Calculated properties

When BeCaTe2 (I-42d) is calculated with WC, the theoretical smallest direct gap is 1.750 eV. When Bi2Sb4SeTe8 (Cm) (under biaxial strain of +1.2% in the (001) plane) is calculated with HSE06+D3, the theoretical smallest direct gap is 0.552 eV, the energy relative to the unstrained cell is 2.217 meV/atom and the mean in-plane stress, positive in tension is 0.881 GPa. When corundum-type Mg4Ta2O9 (P = 3 GPa) is calculated with PBEsol, the theoretical smallest direct gap is 4.238 eV. Experimentally, unstrained CdSe (zincblende, F-43m) has a band gap of 1.7 eV (300 K). We ran GW (G0W0 from HSE06) on cubic CdSe (F-43m) (under biaxial strain of +1.6% in the (110) plane) and found that its theoretical smallest direct gap is 1.698 eV. We ran vdW-DF3-opt2 on Y2CuAgSe4 (Pm) (under biaxial strain of +2.4% in the (001) plane) and found that its theoretical smallest direct gap is 1.191 eV. When CsBrF6 (R-3m) (+1.5% axial strain in the [0001] direction) is calculated with r2SCAN, the theoretical smallest direct gap is 4.185 eV. We ran HISS on MnBGe (P21/m) (on the lattice of MnBSi) (remark: doubtful) and found that its theoretical smallest direct gap is 0.715 eV. When NaCu2VS4 (P-42m) (+2.4% axial strain in the [110] direction) is calculated with HSE06, the theoretical smallest direct gap is 2.194 eV, the energy relative to the unstrained cell is 1.627 meV/atom and the uniaxial stress, positive in tension is 0.968 GPa. When GaBN2 (R3m) is calculated with HSE06@PBE, the theoretical smallest direct gap is 4.803 eV. We ran mBJ on Li2ZnGeO4 (I-42m) and found that its theoretical smallest direct gap is 5.135 eV. We ran revM11 on Y3ScO6 (R3) (-1.6% uniaxial strain along [0001]) and found that its theoretical smallest direct gap is 11.48 eV. When Pt2ZrTeSe5 (Cm) is calculated with HSEsol, the theoretical smallest direct gap is 1.176 eV and the hole mass (harmonic mean over directions) is 0.521 m_e. We ran optB88-vdW on C5H5NTe3 (P-1) and found that its theoretical smallest direct gap is 0.358 eV. We ran DD-r2SCANH on chlorothiazide form I (C7H6ClN3O4S2) and found that its theoretical smallest direct gap is 6.260 eV. When Sc5CuSe6S2 (R3m) (under biaxial strain of -0.5% in the (0001) plane) is calculated with N12-SX, the theoretical smallest direct gap is 1.867 eV. When Mg4Cd4S7Se (P3m1) is calculated with PBEsol, the theoretical smallest direct gap is 1.694 eV. When MoPt2Se5Te (Cm) (+1.5% axial strain in the [010] direction) is calculated with HSE06, the theoretical smallest direct gap is 0.472 eV. When RbLi3Ga4H4 (Pm) is calculated with HSE06, the theoretical smallest direct gap is 0.805 eV. We ran HSE06 on hexagonal SrNiO3 (P63/mmc) (+3% uniaxial strain along [1-100]) and found that its theoretical smallest direct gap is 3.278 eV, its hole mass (harmonic mean over directions) is 2.292 m_e, its energy relative to the unstrained cell is 5.051 meV/atom and its uniaxial stress, positive in tension is 4.404 GPa. When C4HN5 (P2_1/c) (+2.4% equibiaxial strain in (010), other strain components zero) is calculated with r2SCAN+rVV10, the theoretical smallest direct gap is 4.331 eV. When Mg4Nb2O9 (P321) (P321 ordered phase, 8% dissimilar pairs) is calculated with r2SCAN, the theoretical smallest direct gap is 2.492 eV. We ran TASK on CH4N2O (Pnma) (P = 2 GPa) and found that its theoretical smallest direct gap is 6.691 eV. We ran SCAN+rVV10 on C2H9N4O4P (Cc) and found that its theoretical smallest direct gap is 5.557 eV. When SnGeSe4 (P-42c) is calculated with r2SCAN0, the theoretical smallest direct gap is 2.058 eV. We ran MS1 on C5H4F2OS2 (C2/c) (+0.5% biaxial strain in the (100) plane) and found that its theoretical smallest direct gap is 3.845 eV. Experiment gives Al2Se3 (wurtzite, P63mc) at ambient pressure a band gap of 3.1 eV (298 K). When Al2Se3 (Pna2_1) (P = 6 GPa) is calculated with PBE0, the theoretical smallest direct gap is 2.429 eV. When Rb2InBiCl6 (Fm-3m) is calculated with LDA, the theoretical smallest direct gap is 0.226 eV. When KNaSr2Cl6 (R3) (-2.4% equibiaxial strain in (10-10), other strain components zero) is calculated with HSE06, the theoretical smallest direct gap is 6.766 eV, the energy relative to the unstrained cell is 5.956 meV/atom and the mean in-plane stress, positive in tension is -1.252 GPa. When In2Ga4Te3S3 (Cm) (applied [010]–[001] shear of +6.75%) is calculated with N12, the theoretical smallest direct gap is 1.179 eV. When CdMg7S6Se2 (P3m1) (under biaxial strain of +1% in the (0001) plane) is calculated with HSEsol, the theoretical smallest direct gap is 3.276 eV. When Cd5HgSSe5 (R3) is calculated with M05-2X, the theoretical smallest direct gap is 3.683 eV. We ran HISS on Nb2Re2S7Te (Pm) (+1.5% uniaxial strain along [010], other dimensions held) and found that its theoretical smallest direct gap is 1.606 eV and its hole mass (harmonic mean over directions) is 0.944 m_e.